ScCuSTe (Pmm2, orthorhombic), -2% [001] uniaxial strain by HSE06 (remark: doubtful: the gap is so narrow that the bands may be crossed or inverted) -> calculated band gap 0.14 eV